Computed values

monoclinic (P21/c) HfO2 with Mg on 6.25% of the cation sites and Nb on 12.5% of the cation sites, stress-free, one quasi-random Hf26Nb4Mg2O64 cell by r²SCAN+rVV10 => mean Born effective charge of Nb 6.05 e, mean Born effective charge of Hf 5.18 e, mean Born effective charge of Mg 2.41 e, mean Born effective charge of O -2.56 e